DFT results

| Formula | System | Method | ∠(O–Ti–S)_max [°] |
|---|---|---|---|
| gaseous Ti(OMe)4(SMe2)⁻ | doublet, anion of: (dimethyl sulfide)tetramethoxotitanium | ωB97X-D3(BJ) | 180 |